DFT results

Crystal & Space group & Functional & Result \\
\hline
Ba4Te3Se & Cmmm & r2SCAN+rVV10 & energy separation between the two highest valence bands 0.00 eV \\
rhombohedral magnesium cadmium sulfide (MgCd$_{4}$S$_{5}$) & R3m & r2SCAN+rVV10 & avg. Bader charge (Mg) 1.68 e; avg. Bader charge (Cd) 0.93 e; avg. Bader charge (S) -1.08 e \\
monoclinic barium silver manganese selenide (BaAgMnSe$_{3}$) & P2$_{1}$/m & r²SCAN & plasma frequency 0.68 eV; v$_{F}$,rms 1.44 ×10⁵ m/s; resistivity–mean free path product (ρλ) 172 ×10⁻¹⁶ Ω m²; lowest plasma frequency ω$_{p}$ 0.40 eV; maximum plasma energy ħω_p 0.94 eV; ρ$_{0λ}$ along the best axis 100 ×10⁻¹⁶ Ω m² \\
orthorhombic intermetallic Fe$_{3}$RhPd$_{4}$ & Pmma & r²SCAN & Fe 3d electron count per atom (filled states) 6.5; Fe 3d-band center vs. E$_{F}$ (occupied states) -3.31 eV; Rh 4d electron count per atom (filled states) 8.4; Rh 4d-band center vs. E$_{F}$ (occupied states) -2.55 eV; Pd 4d electron count per atom (filled states) 9.3; Pd 4d-band center vs. E$_{F}$ (occupied states) -3.34 eV \\
monoclinic GeTa$_{2}$O$_{6}$ & Cc & r²SCAN & principal component of the electric field gradient at the germanium site -16.7 ×10²¹ V/m²; η$_{Q}$(Ge) 0.27; absolute value of the nuclear quadrupole coupling constant of germanium 79.1 MHz; highest Ge NQR frequency 13.1 MHz \\
tetragonal intermetallic Sr$_{2}$Sn$_{3}$ & P4/mbm & r²SCAN & Sn 5s electron count per atom (filled states) 1.6; Sn 5s-band center vs. E$_{F}$ (occupied states) -6.95 eV; Sn 5p electron count per atom (filled states) 3.2; Sn 5p-band center vs. E$_{F}$ (occupied states) -1.95 eV \\
cubic nickel cobalt selenide (Ni$_{3}$CoSe$_{4}$) & P-43m & r²SCAN & C11 88.1 GPa; C12 34.3 GPa; C44 21.3 GPa \\
orthorhombic cesium thallium chloride (Cs$_{2}$TlCl$_{5}$) & Pnma & r2SCAN+rVV10 & mean Bader atomic volume of cesium 37.7 Å^3; mean Bader atomic volume of thallium 17.7 Å^3; mean Bader atomic volume of chlorine 32.0 Å^3 \\
triclinic K$_{2}$Ni(H$_{2}$P$_{2}$O$_{7}$)$_{2}$·2H$_{2}$O & P-1 & r2SCAN+U & magnetic moment at the Ni site 1.75 μB \\
tetragonal intermetallic TiV$_{2}$W$_{5}$ & I4/mmm & r²SCAN & real permittivity ε′ at 633 nm -1.2; ε$_{2}$ at 633 nm 25 \\
C10H14N2O4Se & P21 & r2SCAN + SOC & SOC-induced valence-band spin splitting 0.00 meV; conduction-band spin splitting 0.00 meV \\
orthorhombic intermetallic Mg$_{2}$ZnSn$_{2}$ & Ibam & r²SCAN & unscreened Drude plasma frequency ħω_p 5.41 eV; smallest principal Drude plasma energy ħω_p 4.42 eV; energy of the lowest plasmon mode 12.88 eV; total solar absorptance of an opaque surface 31 %; luminous transmittance T$_{lum}$ for a 10 nm thin film 12 %; spectral width of the hyperbolic regime 0.00 eV \\
triclinic C$_{10}$H$_{13}$NO$_{3}$ & P-1 & r²SCAN & r2SCAN-calculated gap in the absence of spin-orbit effects 2.59 eV \\
monoclinic palladium tin arsenide (Pd$_{8}$SnAs$_{2}$) & C2/m & r²SCAN & unscreened Drude plasma frequency ħω_p 4.41 eV; smallest principal Drude plasma energy ħω_p 3.89 eV; energy of the lowest plasmon mode 14.42 eV; plasmonic FOM (−Re ε/Im ε) at 633 nm 0.31; total solar absorptance of an opaque surface 40 %; luminous transmittance T$_{lum}$ for a 10 nm thin film 28 % \\
Cu4TiSe4 & I-42m & r²SCAN & avg. Bader charge (Cu) 0.38 e; avg. Bader charge (Ti) 1.55 e; avg. Bader charge (Se) -0.77 e \\
La3PdAu2Hg2In & Amm2 & r²SCAN & reflectivity at 450 nm 46 %; reflectivity at 550 nm 53 %; reflectivity at 633 nm 61 %; reflectivity at 650 nm 63 % \\